isolated neutral Ti–Te atom pair, state: lowest found, energy reference: free atoms; scalar-relativistic CCSD(T) (remark: not checked against measurements; less sure, as one determinant describes the pair poorly); V(r = 1.3 Å): 51.97 eV; V(r = 1.4 Å): 34.97 eV
isolated neutral Ne–La atom pair, state: lowest found, energy reference: free atoms; scalar-relativistic ωB97M-V (remark: not checked against measurements); V(r = 1.8 Å): 4.239 eV; V(r = 2 Å): 1.941 eV; V(r = 2.2 Å): 0.917 eV; V(r = 2.4 Å): 0.427 eV; V(r = 2.6 Å): 0.224 eV; V(r = 2.8 Å): 0.136 eV
isolated neutral As–Kr atom pair, state: lowest found, energy reference: free atoms; scalar-relativistic CCSD(T) (remark: not checked against measurements); V(r = 1.2 Å): 68.60 eV; V(r = 1.3 Å): 46.80 eV; V(r = 1.4 Å): 32.01 eV; V(r = 1.5 Å): 21.99 eV; V(r = 1.6 Å): 15.23 eV; V(r = 1.8 Å): 7.609 eV
an isolated pair of neutral S and Br atoms, lowest electronic state found, relative to the separate atoms; scalar-relativistic r2SCAN (remark: not checked against measurements); V(r = 0.5 Å): 1122.9 eV; V(r = 0.6 Å): 623.2 eV; V(r = 0.7 Å): 372.8 eV; V(r = 0.8 Å): 238.9 eV; V(r = 0.9 Å): 158.6 eV; V(r = 1 Å): 105.5 eV
an isolated pair of neutral Mg and Si atoms, lowest electronic state found, relative to the separate atoms; scalar-relativistic LDA (remark: not checked against measurements); V(r = 0.1 Å): 12401.2 eV; V(r = 0.125 Å): 8704.0 eV; V(r = 0.15 Å): 6422.0 eV; V(r = 0.2 Å): 3796.1 eV; V(r = 0.25 Å): 2391.0 eV; V(r = 0.3 Å): 1585.8 eV
isolated neutral Ti–Cs atom pair, state: lowest found, energy reference: free atoms; scalar-relativistic MP2 (remark: not checked against measurements); V(r = 0.9 Å): 274.9 eV; V(r = 1 Å): 185.0 eV; V(r = 1.1 Å): 123.3 eV; V(r = 1.2 Å): 83.71 eV; V(r = 1.3 Å): 57.37 eV; V(r = 1.4 Å): 39.81 eV
isolated neutral Sn–Hf atom pair, state: lowest found, energy reference: free atoms; scalar-relativistic LDA (remark: not checked against measurements); V(r = 0.4 Å): 7972.0 eV; V(r = 0.45 Å): 5483.8 eV; V(r = 0.5 Å): 3879.0 eV; V(r = 0.6 Å): 2096.1 eV; V(r = 0.7 Å): 1196.7 eV; V(r = 0.8 Å): 701.2 eV
an isolated pair of neutral Hf atoms, lowest electronic state found, relative to the separate atoms; scalar-relativistic r2SCAN (remark: not checked against measurements; lacks spin-orbit coupling, which matters here); V(r = 1.8 Å): 3.188 eV; V(r = 2 Å): -0.589 eV; V(r = 2.2 Å): -2.023 eV